Computed values

* Fe(100) [Im-3m]/CoAsS(010) [Pca21]: r2SCAN+rVV10 (remark: this method failed a lab check: work of separation) work of separation 2.36 J/m^2
* Si2N2O(110) [Cmc21]/HfO2(100) [Pca21]: r2SCAN+rVV10 work of separation 2.75 J/m^2, shortest interatomic distance across the interface 1.66 Å, interfacial dipole energy 0.45 eV
* FeCo(110) [Pm-3m]/Si3Ge(112) [P-4m2] [diamond structure (110)]: r2SCAN+rVV10 (remark: this method failed a lab check: work of separation) work of separation 3.56 J/m^2
* Nb3Te(110) [Pm-3n]/La2Hf2O7(110) [Fd-3m]: r2SCAN+rVV10 (remark: this method failed a lab check: work of separation) work of separation 1.47 J/m^2
* Ta3B2(100) [P4/mbm]/Ag2GeS3(110) [Cmc21]: r2SCAN+rVV10 (remark: this method failed a lab check: work of separation) work of separation 3.43 J/m^2
* ZrO2(101) (tetragonal zirconia type) with a Pb(111) overlayer: r2SCAN+rVV10 (remark: this method failed a lab check: a work of adhesion's change between two substrates) work of separation 0.43 J/m^2, effective work of adhesion min(W_sep, 2γ_metal) 0.43 J/m^2, wetting angle 94 °
* SrGa4(101) [I4/mmm]/NbB2(10-11) [P6/mmm]: r2SCAN+rVV10 work of separation 2.12 J/m^2, shortest interatomic distance across the interface 2.24 Å, Φ(SrGa4) − Φ(NbB2) 0.09 eV
* TiSb2(101) [I4/mcm]/TbHg(110) [Pm-3m]: r2SCAN+rVV10 work of separation 2.10 J/m^2, shortest interatomic distance across the interface 2.82 Å, Φ(TiSb2) − Φ(TbHg) 0.74 eV
* I-42d ZnSiAs2(110) on F-43m AlP(110): r2SCAN+rVV10 work of separation 2.00 J/m^2, shortest interatomic distance across the interface 2.29 Å, dipole at the interface 0.08 eV
* Si-terminated 312 MAX-type Ti3SiC2(0001) with an AgMg(110) overlayer: r2SCAN+rVV10 work of separation 2.21 J/m^2, effective work of adhesion min(W_sep, 2γ_metal) 2.18 J/m^2, wetting angle 0 °, interface spacing 2.09 Å
* ErAs(100) [Fm-3m]/ScRh3(100) [Pm-3m]: r2SCAN+rVV10 work of separation 3.92 J/m^2, shortest interatomic distance across the interface 2.55 Å, Φ(ErAs) − Φ(ScRh3) -0.86 eV
* MgGeN2(010) [Pna21]/GaP(110) [F-43m]: r2SCAN+rVV10 work of separation 1.55 J/m^2, shortest interatomic distance across the interface 1.73 Å, interfacial dipole energy -0.83 eV
* Fm-3m Pd(110) on F-43m AlAs(110): r2SCAN+rVV10 (remark: this method failed a lab check: work of separation) work of separation 3.21 J/m^2
* BaSrTi2O6(100) [I4mm] [perovskite (110)]/CdTe(110) [F-43m]: r2SCAN+rVV10 work of separation 0.58 J/m^2, shortest interatomic distance across the interface 2.23 Å, interfacial dipole energy -0.76 eV
* ScSb(100) [Fm-3m]/InGaO3(11-20) [P63/mmc]: r2SCAN+rVV10 (remark: this method failed a lab check: work of separation) work of separation 2.05 J/m^2
* CuAl(10-1) [C2/m]/RbTmO2(10-14) [R-3m]: r2SCAN+rVV10 (remark: this method failed a lab check: work of separation) work of separation 1.13 J/m^2
* AgInS2(110) [I-42d]/AgGaSe2(110) [I-42d], coincidence cell 2: r2SCAN+rVV10 work of separation 1.06 J/m^2, shortest interatomic distance across the interface 2.29 Å, dipole at the interface 0.03 eV
* LaS(100) [Fm-3m]/CdO(100) [Fm-3m]: r2SCAN+rVV10 (remark: this method failed a lab check: work of separation) work of separation 1.95 J/m^2
* rock salt-type KBr(110) with a TiN(001) overlayer: r2SCAN+rVV10 (remark: this method failed a lab check: a work of adhesion's change between two substrates) work of separation 0.36 J/m^2, effective work of adhesion min(W_sep, 2γ_metal) 0.36 J/m^2, wetting angle 143 °
* Cmcm Fe3Al2Si4(001) on P21/m ZrSe3(101): r2SCAN+rVV10 (remark: this method failed a lab check: work of separation) work of separation 1.90 J/m^2
* Pa-3 MgTe2(110) on P-4m2 AlInP2(100) [zincblende (110)]: r2SCAN+rVV10 work of separation 0.68 J/m^2, shortest interatomic distance across the interface 2.66 Å, interfacial dipole energy -0.40 eV
* AgAlTe2(110) [I-42d]/ZrSiO4(110) [I41/amd]: r2SCAN+rVV10 work of separation 0.57 J/m^2, shortest interatomic distance across the interface 1.81 Å, interfacial dipole energy 0.32 eV
* KSmS2(10-11) [R-3m]/CaCO3(10-14) [R-3c]: r2SCAN+rVV10 work of separation 0.51 J/m^2, shortest interatomic distance across the interface 2.40 Å, interfacial dipole energy -0.43 eV
* Pd7Se4(010) [P21212]/Bi2Se3(0001) [R-3m]: r2SCAN+rVV10 (remark: this method failed a lab check: work of separation) work of separation 0.71 J/m^2